First-principles data

Crystal & Space group & Method & Magnetization M [μB per atom] & experiment \\
\hline
rhombohedral MnFe3Co8Ga4 & R-3m & r2SCAN meta-GGA & 1.26 & - \\
orthorhombic TlSr2CoO5 & Cmc21 & r2SCAN+U & 0.00 & - \\
cubic SrRuO3 & - & r2SCAN meta-GGA & 0.42 & SrRuO3 (orthorhombic): saturation moment per atom 0.28 μB (low temperature) \\
Pu2AsI2 & P-3m1 & r2SCAN+rVV10 & 2.20 & - \\
orthorhombic RuPt2 & Immm & r2SCAN meta-GGA & 0.48 & - \\
tetragonal KSrNpO4 & I4mm & r2SCAN meta-GGA & 0.29 & - \\
tetragonal MnPt14Cu & P4/mmm & r2SCAN meta-GGA & 0.00 & - \\
monoclinic Ba4SrIr3O12 & C2/m & r2SCAN meta-GGA & 0.00 & - \\
Cs3KMn2Br8 & P-3m1 & r2SCAN+U+rVV10 & 0.00 & - \\
Mg2Co6C & Fm-3m & r2SCAN meta-GGA & 0.79 & - \\
tetragonal Ti4Nb3Bi & P4/mmm & r2SCAN meta-GGA & 0.00 & - \\
CoPt5Cu4 & P4/mmm & r2SCAN meta-GGA & 0.28 & - \\
monoclinic Ca2MnN2 & C2/m & r2SCAN meta-GGA & 0.00 & - \\
YUF6 & Fm-3m & r2SCAN+U & 0.38 & - \\
tetragonal YbB2C & P42/mbc & r2SCAN meta-GGA & 0.00 & - \\
orthorhombic MnCr2MoO8 & Cmmm & r2SCAN+U & 0.75 & - \\